DFT results

reactant complex of the gas-phase abstraction ScCp2Cl + SiH3 → ScCp2 + SiH3Cl, in the doublet electronic state; ωB97X-D3(BJ); Sc-Cl bond length (bond that breaks during the reaction) 2.46 Å; MBO(Sc–Cl) for the bond broken during the reaction 0.73; Si–Cl separation for the bond created by the reaction 2.62 Å; Mayer bond order (MBO) of the Si–Cl bond created during the reaction 0.35